Calculated properties

Calculations on lithium borocarbide (LiBC) (#194) with MPB, on r2SCAN with the gap of HSE06 yield a smallest centre-to-centre separation of a waveguide pair at λ = 1550 nm of 1070 nm.